orthorhombic GaLaGeO$_5$ (#55) was studied in DFT (r2SCAN), where its shear modulus equals 74 GPa and its Young's modulus equals 195 GPa.

Within DD-r²SCANH with spin-orbit coupling, NaCu3S2 (R-3m) is found to have a computed band gap of 1.86 eV.

rhombohedral MoSe$_2$ (#160) was studied in HSE06+D3, where its magnetic moment equals 0.00 μB/atom.

hexagonal Al$_2$Re (#180) was studied in DFT (r2SCAN), where its formation energy equals -0.33 eV/atom.

Within anisotropic Eliashberg theory in r²SCAN, rhombohedral MgY$_2$La (#166) (spin-orbit: if heavy) is found to have a superconducting temperature by anisotropic Eliashberg theory in r2SCAN, with any correction for spin-orbit coupling of 2.6 K.

Cu5CoGa2S8 (I-4m2) was studied in DFT (r2SCAN), where its formation energy equals -0.54 eV/atom.

Within r²SCAN+DMFT at 600 K with a fixed double counting, paramagnetic, with an assumed rate for phonons, monoclinic FeMn$_8$Ge$_7$N$_{16}$ (#3) is found to have a resistivity at 600 K by DMFT of 2211 μΩ cm and a paramagnet's Seebeck coefficient at 600 K by DMFT of -21 μV/K.

Na3BSe3 (C2/c) was studied in hybrid DFT (HSE06), where its computed band gap equals 3.03 eV.

orthorhombic AuPd$_2$Ba$_2$ (#64) was studied in DFT (r2SCAN), where its computed band gap equals 0.00 eV.

Within r²SCAN+rVV10, a (121)-oriented surface of tetragonal In$_2$BiTe$_4$ (#87) is found to have a surface energy of 0.25 J/m2.

A (20-1)-oriented surface of monoclinic TcZr$_8$ (#12) was studied in DFT (r2SCAN), where its surface energy equals 1.68 J/m2.

Mo4BS8Br3 (P-6) was studied in hybrid DFT (HSE06), where its computed least direct gap equals 2.15 eV.

Within Boltzmann equation in PET-MAD, on a structure that the potential relaxed and DFT didn't, Ag2MgSnTe4 (I-42m) (temperature: 300) is found to have a mean lattice thermal conductivity at 300 K by the Boltzmann equation in a learned potential of 1.52 W/(m K), a lattice thermal conductivity in its best direction at 300 K by the Boltzmann equation in a learned potential of 1.59 W/(m K), a lattice thermal conductivity in its worst direction at 300 K by the Boltzmann equation in a learned potential of 1.38 W/(m K), a ratio of the best direction's lattice thermal conductivity to the worst's at 300 K by the Boltzmann equation in a learned potential of 1.15, a mean lattice thermal conductivity with one isotope of each element at 300 K by the Boltzmann equation in a learned potential of 1.54 W/(m K) and a mean width of the phonons, as a share of their frequency, at 300 K by the Boltzmann equation in a learned potential of 3.52 %.

Within DFT (r2SCAN), cubic Th$_3$P$_4$ (#220) (temperature: 300) is found to have a lattice thermal conductivity along c at 300 K by the Boltzmann equation in r2SCAN of 4.41 W/(m K).

Within hybrid DFT (HSE06), orthorhombic GaInZn$_2$Li$_2$P$_4$ (#25) is found to have a computed least direct gap of 1.75 eV, a density of 4.04 g/cm³ and an energy above competing phases of 39 meV/atom.

Within DFT (r2SCAN), a (110)-oriented surface of antifluorite Be$_2$Si is found to have a surface energy of 0.91 J/m2.